| compound | system | method | remark | result |
|---|---|---|---|---|
| gaseous TaCl4(NiPr2) | name: tetrachloro(diisopropylamido)tantalum | r²SCAN-D4//ωB97X-D3(BJ) | not checked against measurements | vertical ionisation energy (VIE) 8.73 eV; EA (vertical) 1.45 eV; adiabatic EA 1.71 eV; negative-ion vertical detachment energy 1.91 eV |
| gaseous Al(NEtMe)2 | name: bis(ethylmethylamido)aluminium | binary-encounter-Bethe (BEB) theory on G0W0 levels//ωB97X-D3(BJ) | not checked against measurements | total electron impact ionisation cross-section at 50 eV 25.6 Å²; total electron impact ionisation cross-section at 70 eV 26.7 Å²; total electron impact ionisation cross-section at 100 eV 25.6 Å²; total electron impact ionisation cross-section at 200 eV 20.0 Å²; total electron impact ionisation cross-section at 500 eV 11.6 Å²; total electron impact ionisation cross-section at 1000 eV 6.97 Å² |